{"formula": "Cs2SiBrI5", "sg": "I4mm", "xc": "DFT-PBEsol", "E_form [eV atom⁻¹]": -1.11}
{"formula": "Ni2Pt2Pd", "sg": "Imm2", "xc": "PET-OMat-S (machine-learned potential)", "E_form [eV atom⁻¹]": -0.02}
{"formula": "Ag3In4", "sg": "I4/mmm", "xc": "DFT (LDA)", "remark": "doubtful: it includes the strain energy of another functional's geometry", "E_form [eV atom⁻¹]": 0.02}
{"formula": "TaAlO4", "sg": "P1", "xc": "DFT-PBE", "E_form [eV atom⁻¹]": -2.83}
{"formula": "SnMoS4", "sg": "P-3m1", "xc": "DFT-PBE", "remark": "doubtful: it includes the strain energy of another functional's geometry", "E_form [eV atom⁻¹]": -0.36}
{"formula": "Re2S3Se", "sg": "P-3m1", "xc": "PBE+D3(BJ)", "E_form [eV atom⁻¹]": -0.31}
{"formula": "Au3CsS2", "sg": "P-3m1", "xc": "DFT-PBE", "E_form [eV atom⁻¹]": -0.52}
{"formula": "FeRuBi2O6", "sg": "R3", "xc": "DFT-PBE", "remark": "doubtful: it includes the strain energy of another functional's geometry", "E_form [eV atom⁻¹]": -1.03}
{"formula": "SiGe", "sg": "Imm2", "xc": "DFT-PBE", "E_form [eV atom⁻¹]": 0.02}
{"formula": "CsCl-type HgMn", "lab value": "formation enthalpy = -0.0217 eV/atom", "xc": "DFT-PBE", "E_form [eV atom⁻¹]": 0.28}
{"formula": "VGeSi", "sg": "F222", "xc": "DFT (r2SCAN)", "E_form [eV atom⁻¹]": -0.23}
{"formula": "Bi4Sb2Te9", "sg": "C2/m", "xc": "PBE+D3(BJ)", "E_form [eV atom⁻¹]": -0.19}
{"formula": "PbTiCSn", "sg": "P3m1", "xc": "DFT-PBE", "E_form [eV atom⁻¹]": 0.48}
{"formula": "MoWS4", "case": "2D slab", "xc": "DFT (LDA)", "E_form [eV atom⁻¹]": -1.08}
{"formula": "HfSnS4", "sg": "P-4m2", "xc": "DFT-PBEsol", "E_form [eV atom⁻¹]": -0.82}
{"formula": "AlTa", "sg": "Pm-3m", "lab value": "AlTa (phase not stated): formation enthalpy = -19.2 kcal/mol (298 K)", "xc": "DFT-PBE", "E_form [eV atom⁻¹]": 0.08}
{"formula": "NbP", "sg": "P6_3/mmc", "case": "started as NiAs type", "xc": "DFT (r2SCAN)", "remark": "doubtful: it includes the strain energy of another functional's geometry", "E_form [eV atom⁻¹]": -1.02}
{"formula": "SnAgCoSb", "sg": "Pmn2_1", "xc": "DFT (r2SCAN)", "remark": "doubtful: it includes the strain energy of another functional's geometry", "E_form [eV atom⁻¹]": 0.21}
{"formula": "CsGdMo2O8", "sg": "Pccm", "xc": "PBE+U", "E_form [eV atom⁻¹]": -2.60}
{"formula": "Ni4AgPdSn2", "sg": "R3m", "xc": "DFT-PBEsol", "E_form [eV atom⁻¹]": -0.09}
{"formula": "PdSe", "sg": "P6_3/mmc", "xc": "optB86b-vdW", "remark": "doubtful: it includes the strain energy of another functional's geometry", "E_form [eV atom⁻¹]": -0.26}
{"formula": "PtRu3", "sg": "Immm", "xc": "PET-OMat-S (machine-learned potential)", "E_form [eV atom⁻¹]": 0.38}
{"formula": "Al2InSc2N5", "sg": "Immm", "xc": "DFT-PBEsol", "E_form [eV atom⁻¹]": -1.20}
{"formula": "CdK2Se2O6", "sg": "R-3m", "xc": "revTPSS", "E_form [eV atom⁻¹]": -1.26}